DFT results

compound	symmetry	case	functional	remark	result
BaAgCuSiSe4	I-4	-	r²SCAN	-	formation energy per atom -0.91 eV atom⁻¹
trigonal Sc₆S₇	P3̄	-	r²SCAN+rVV10	-	shear modulus 43 GPa; Young's modulus 109 GPa
cubic La₃AsTe₃	P2₁3	-	r²SCAN	-	shear modulus 30 GPa; Young's modulus 75 GPa
trigonal ScHf₂N	P3m1	dilute-limit O incorporation	r²SCAN	-	enthalpy of solution of O substituting for N -6.80 eV; E_sol(O_N) at the solubility limit 0.21 eV; ΔV per O-for-N substitution -2.0 Å^3
monoclinic Zn₃In₃₆CrN₄₀	Pm	Cuᵢ center	r²SCAN	-	relaxation volume of one Cu interstitial 16.7 Å^3; change in total magnetic moment of the cell on adding one Cu atom 0.87 μ_B
monoclinic Hf₆Nb₄₃Ge₂₃	Pm	-	r²SCAN	-	V/N 17.5 Å³/atom
orthorhombic Co₈WO₄(SO₄)₇	Cmm2	-	r²SCAN+U	-	mass density 4.20 g cm⁻³; energy relative to competing phases 18 meV per atom
TiAl3-type TaGa₃(110) surface	-	-	r²SCAN	-	electron work function 4.00 eV
rhombohedral Ho₃Tl₄	R3̄	-	r²SCAN	4f moments left out	net spin moment 0.00 μB per atom
Bi4Ru3O12	I-43d	-	HSE	-	calculated E_g (direct) 1.69 eV; calculated electronic band gap E_g with SOC included 1.46 eV
rhombohedral Sr₅Te₂S₃	R3̄m	-	r²SCAN+rVV10	-	V/N 30.9 Å³/atom
tetragonal Zr₅AgIn₂	I4/mcm	-	r²SCAN	-	net spin moment 0.44 μB per atom